Formula, System, Method, Remark, Anharmonic wavenumber (Morse estimate) [cm-1]
Q³ α-cristobalite SiO2(101) surface (4.9 SiOH nm⁻²), "band of the O-H stretch of hydrogen-bonded OH bonded to Hf and Si (one mode per cell) at the reacting site before the step O-HfCl3* + H2Se → O-HfCl2(SeH)* + HCl (earlier: HfCl4 binds at O-H and loses Cl as HCl), 1.6 nm² surface cell", r2SCAN+rVV10, such values missed their lab check in r2SCAN+rVV10; rough for a hydrogen-bonded group, 3326